According to rev-vdW-DF2, SiC/Mo3Si(110) (Si-terminated) has a net Bader charge on the adsorbate of -1.31 e, a work function change on adsorption (one adsorbate per 1.35 nm²) of 0.08 eV and a highest harmonic wavenumber of the adsorbate of 941 cm-1.